Q: What does r²SCAN give for a (100)-oriented FeCoNi3 surface (I4mm) (4.9 Å film)?
A: The net moment is 1.50 μB/atom.

Task: estimate the HISS result for a (010)-oriented Ca6SeTe5 surface (C2/m) (6.6 Å film).
Answer: electron affinity 2.73 eV

Q: What does r²SCAN give for RbGaBr6 (P1)?
A: The energy of formation is -1.17 eV/atom.

Task: estimate the MACE-MPA-0 (machine-learned potential) result for VCu4Ru4 (I4/mmm).
Answer: energy of formation 0.18 eV/atom

Q: What does HSE06+D3 give for a freestanding sheet of MgTe (R-3m) (2 layers)?
A: The mean distance to the nearest neighbour is 2.778 Å, the height between the outermost atoms is 10.84 Å and the mean spacing of the layers is 7.169 Å.

Task: estimate the HISS result for the (110) surface of Ti4AuIn3 (P4/mmm) (10.4 Å film) (remark: doubtful: it includes the strain energy of another functional's geometry).
Answer: surface energy 1.53 J/m2

Task: estimate the r²SCAN result for Cr2Fe (Fmmm).
Answer: mean Fermi velocity 4.235 10⁵ m/s

Task: estimate the HSE06 result for a (110)-oriented Ca3ZrPd4 surface (P4/mmm) (12.0 Å film).
Answer: computed band gap 0.00 eV

Task: estimate the SevenNet-0 (machine-learned potential) result for neutral V_Ir in TiIrO4 (Pmn21) (48-atom cell, from the pure elements).
Answer: defect formation energy 2.14 eV

Q: What does HSE06 give for Ca3Pt2Ge3 (P21/m)?
A: The density of states within about 0.4 eV of the Fermi level is 0.401 states/eV per atom.

Task: estimate the LDA result for In4Te3S (Fmm2) (remark: doubtful: the cell and its end members may not have kept one structure).
Answer: energy of mixing from InTe and InS in the I4/mcm structure 19.37 meV/atom

Task: estimate the PET-OMat-S (machine-learned potential) result for CsPbBiCl6 (P312).
Answer: shear modulus (Hill average) 4.24 GPa, Young's modulus (Hill average) 11.26 GPa, elastic constant C11 20.21 GPa, elastic constant C12 12.88 GPa, elastic constant C13 6.85 GPa and elastic constant C33 12.01 GPa

Task: estimate the r²SCAN result for Si substituting for As (4-fold site) in Ca2AgCu4As3 (C222) (1 in 9).
Answer: lattice constant a 5.809 Å, lattice constant b 5.828 Å, lattice constant c 10.35 Å, mean distance from the doped site to its 4 nearest neighbours 2.440 Å and change in volume per atom -0.539 %

Q: What does vdW-DF give for Fe_Rh (site 4 of 5) in Ru7Rh5 (P3m1) (20% Fe)?
A: The density of states within about 0.4 eV of the Fermi level is 1.076 states/eV per atom, the spin polarisation near the Fermi level is -2.97 %, the net spin moment of the cell is 2.151 μB and the largest spin moment on one atom is 2.430 μB.

Task: estimate the PBEsol result for neutral V_Se (3-fold site) in a sheet of Bi2SSe2 (35-atom cell) (remark: doubtful).
Answer: ionization energy 5.72 eV

Q: What does r²SCAN give for a (100)-oriented Mg4AgCu surface (I422) (16.2 Å film)?
A: The surface energy is 1.07 J/m2.